Calculated properties

Task: estimate the r²SCAN+rVV10 result for KAl4O2N3 (P-4m2, #115).
Answer: density 3.23 g/cc, energy relative to competing phases 84 meV atom⁻¹ and atomization energy per atom 5.66 eV atom⁻¹

Task: estimate the r²SCAN+rVV10 result for Ca3HgSn2As2Se2 (P-3m1, #164).
Answer: density 5.32 g/cc and atomization energy per atom 3.80 eV atom⁻¹